gaseous ScF2 (name: scandium difluoride) was studied in ωB97M-V without VV10//ωB97X-D3(BJ), where its molecular dipole moment equals 3.24 D. gaseous BCl(NMe2)2 was studied in PBE0-D3(BJ), where its dipole moment μ equals 2.51 D, its HOMO eigenvalue equals -6.26 eV, its calculated E_gap (HOMO-LUMO) equals 5.99 eV, its E_ZPVE equals 452.8 kJ mol⁻¹, its standard molar entropy at 298 K equals 412 J/(mol K) and its harmonic wavenumber of the strongest infrared band equals 1582 cm^-1. Within scalar-relativistic r2SCAN, an isolated system of one neutral sulfur atom and one neutral palladium atom (lowest electronic state found, positive if the Pd end is positive) is found to have a dipole moment at R = 0.6 Å of 0.47 D, a dipole moment at R = 0.7 Å of 2.20 D, a dipole moment at R = 0.8 Å of 4.99 D, a dipole moment at R = 0.9 Å of 0.36 D, a dipole moment at R = 1 Å of 0.82 D and a dipole moment at R = 1.1 Å of -0.06 D. Within ωB97X-D3(BJ), gaseous NbH3Cp2 is found to have a molecular dipole moment of 2.47 D. Within scalar-relativistic r2SCAN, an isolated system of one neutral sulfur atom and one neutral argon atom (lowest electronic state found, positive if the Ar end is positive) is found to have a dipole moment at R = 1.6 Å of 3.13 D, a dipole moment at R = 1.8 Å of 3.16 D, a dipole moment at R = 2 Å of 2.97 D, a dipole moment at R = 2.2 Å of 2.63 D, a dipole moment at R = 2.4 Å of 1.27 D and a dipole moment at R = 2.6 Å of 0.89 D. Within PBE0-D3(BJ), gaseous WF5(NHMe) is found to have a dipole moment μ of 4.70 D, a HOMO eigenvalue of -8.71 eV, a calculated E_gap (HOMO-LUMO) of 4.98 eV, an E_ZPVE of 175.2 kJ mol⁻¹, a standard molar entropy at 298 K of 419 J/(mol K) and a harmonic wavenumber of the strongest infrared band of 679 cm^-1. gaseous SiF3(NMe2) (name: (dimethylamino)trifluorosilane) was studied in ωB97M-V without VV10//ωB97X-D3(BJ), where its molecular dipole moment equals 2.90 D. gaseous PtH(CH2CHCH2)2I was studied in ωB97X-D3(BJ) (remark: a species has a lower, rearranged form), where its molecular dipole moment equals 5.97 D. Within PBE0-D3(BJ), gaseous SnCl3(StBu) is found to have a dipole moment μ of 4.02 D, a HOMO eigenvalue of -7.72 eV, a calculated E_gap (HOMO-LUMO) of 5.18 eV, an E_ZPVE of 334.6 kJ mol⁻¹, a standard molar entropy at 298 K of 497 J/(mol K) and a harmonic wavenumber of the strongest infrared band of 1181 cm^-1. an isolated system of one neutral manganese atom and one neutral rhenium atom (lowest electronic state found, positive if the Re end is positive) was studied in scalar-relativistic r2SCAN, where its dipole moment at R = 1.3 Å equals -0.18 D, its dipole moment at R = 1.4 Å equals -0.34 D, its dipole moment at R = 1.5 Å equals -0.43 D, its dipole moment at R = 1.6 Å equals -0.42 D, its dipole moment at R = 1.8 Å equals -0.43 D and its dipole moment at R = 2 Å equals -0.76 D. Within scalar-relativistic r2SCAN, an isolated system of one neutral nickel atom and one neutral copper atom (lowest electronic state found, positive if the Cu end is positive) is found to have a dipole moment at R = 2 Å of -0.08 D. gaseous SiMe2(SH) (name: dimethyl(sulfanyl)silicon) was studied in ωB97M-V without VV10//ωB97X-D3(BJ), where its molecular dipole moment equals 1.46 D. gaseous GeH2(OMe2) (name: (dimethyl ether)dihydridogermanium) was studied in ωB97M-V without VV10//ωB97X-D3(BJ), where its molecular dipole moment equals 3.91 D. an isolated pair of neutral Ca and Mo atoms (lowest electronic state found, positive if the Mo end is positive) was studied in scalar-relativistic r2SCAN, where its dipole moment at R = 1.2 Å equals 0.66 D, its dipole moment at R = 1.3 Å equals 0.04 D, its dipole moment at R = 1.4 Å equals -0.67 D, its dipole moment at R = 1.5 Å equals -1.36 D, its dipole moment at R = 1.6 Å equals -2.00 D and its dipole moment at R = 1.8 Å equals -3.09 D. Within ωB97M-V without VV10//ωB97X-D3(BJ), gaseous GePhCl3 (name: trichloro(phenyl)germane) is found to have a molecular dipole moment of 3.51 D. gaseous Rh(C5Me5) (name: (pentamethylcyclopentadienyl)rhodium) was studied in ωB97M-V without VV10//ωB97X-D3(BJ), where its molecular dipole moment equals 0.90 D. gaseous Ba(acnac)2 (acnac: 4-methylamino-3-penten-2-onato) was studied in PBE0-D3(BJ), where its dipole moment μ equals 0.80 D, its HOMO eigenvalue equals -5.34 eV, its calculated E_gap (HOMO-LUMO) equals 4.67 eV, its E_ZPVE equals 796.7 kJ mol⁻¹, its standard molar entropy at 298 K equals 652 J/(mol K) and its harmonic wavenumber of the strongest infrared band equals 1564 cm^-1. gaseous Rh(CH2CHCH2)2(SiHCl2) was studied in ωB97X-D3(BJ), where its molecular dipole moment equals 4.41 D. Within ωB97M-V without VV10//ωB97X-D3(BJ), gaseous TeMe(CF3) (name: methyl(trifluoromethyl)tellurium) is found to have a molecular dipole moment of 2.46 D. Within ωB97M-V without VV10//ωB97X-D3(BJ), gaseous AsO(OH)2 (name: dihydroxooxoarsenic) is found to have a molecular dipole moment of 2.68 D. Within scalar-relativistic r2SCAN, an isolated system of one neutral manganese atom and one neutral osmium atom (lowest electronic state found, positive if the Os end is positive) is found to have a dipole moment at R = 0.3 Å of 0.03 D, a dipole moment at R = 0.35 Å of 0.71 D, a dipole moment at R = 0.4 Å of -2.49 D, a dipole moment at R = 0.45 Å of 0.18 D, a dipole moment at R = 0.5 Å of -1.13 D and a dipole moment at R = 0.6 Å of 4.89 D. gaseous Mo(CH3O)Cl3 was studied in ωB97X-D3(BJ), where its molecular dipole moment equals 3.46 D. Within PBE0-D3(BJ), gaseous MgCp(OEt) is found to have a dipole moment μ of 1.25 D, a HOMO eigenvalue of -6.66 eV, a calculated E_gap (HOMO-LUMO) of 6.13 eV, an E_ZPVE of 402.8 kJ mol⁻¹, a standard molar entropy at 298 K of 420 J/(mol K) and a harmonic wavenumber of the strongest infrared band of 1276 cm^-1. gaseous ZnMe(CH2Ph) (name: (benzyl)(methyl)zinc) was studied in ωB97M-V without VV10//ωB97X-D3(BJ), where its molecular dipole moment equals 0.89 D. an isolated system of one neutral sulfur atom and one neutral calcium atom (lowest electronic state found, positive if the Ca end is positive) was studied in scalar-relativistic r2SCAN, where its dipole moment at R = 0.15 Å equals -1.21 D, its dipole moment at R = 0.2 Å equals -0.93 D, its dipole moment at R = 0.25 Å equals -2.00 D, its dipole moment at R = 0.3 Å equals -0.63 D, its dipole moment at R = 0.35 Å equals 5.34 D and its dipole moment at R = 0.4 Å equals 4.97 D. an isolated system of one neutral strontium atom and one neutral silver atom (lowest electronic state found, positive if the Ag end is positive) was studied in scalar-relativistic r2SCAN, where its dipole moment at R = 1.3 Å equals -6.34 D, its dipole moment at R = 1.4 Å equals -6.45 D, its dipole moment at R = 1.5 Å equals -6.48 D, its dipole moment at R = 1.6 Å equals -1.27 D, its dipole moment at R = 1.8 Å equals -1.50 D and its dipole moment at R = 2 Å equals -1.63 D. gaseous TeH(OMe) was studied in PBE0-D3(BJ), where its dipole moment μ equals 1.19 D, its HOMO eigenvalue equals -6.37 eV, its calculated E_gap (HOMO-LUMO) equals 4.61 eV, its E_ZPVE equals 126.1 kJ mol⁻¹, its standard molar entropy at 298 K equals 310 J/(mol K) and its harmonic wavenumber of the strongest infrared band equals 1083 cm^-1. gaseous Rh(SiCl3)(CO)2 was studied in ωB97X-D3(BJ), where its molecular dipole moment equals 1.31 D. gaseous Rh(C6H8)(C5H4Me) (C6H8 has SMILES C1=CCCC=C1) (from the crystal with space group P21/c, 4 formula units per primitive cell, hypothetical packing copied from the Ir analogue) was studied in rev-vdW-DF2, where its molecular dipole moment equals 0.47 D and its mean distance between bonded rhodium and carbon atoms equals 2.186 Å. Within ωB97X-D3(BJ), gaseous CH3CHOH is found to have a molecular dipole moment of 1.37 D. Within PBE0-D3(BJ), gaseous [FeCl3]2 (remark: a ground state's spin is unsure) is found to have a dipole moment μ of 0.01 D, a HOMO eigenvalue of -9.32 eV, a calculated E_gap (HOMO-LUMO) of 4.48 eV, an E_ZPVE of 23.0 kJ mol⁻¹, a standard molar entropy at 298 K of 484 J/(mol K) and a harmonic wavenumber of the strongest infrared band of 474 cm^-1. Within rev-vdW-DF2, gaseous Ti(C6H8N)(NMe2)2Cl (C6H8N has SMILES Cc1ccc(C)[n-]1) (from the crystal with space group P21/c, 4 formula units per primitive cell) is found to have a molecular dipole moment of 4.13 D, a mean distance between bonded titanium and chlorine atoms of 2.294 Å, a mean distance between bonded titanium and nitrogen atoms of 2.032 Å and a mean distance between bonded titanium and carbon atoms of 2.409 Å.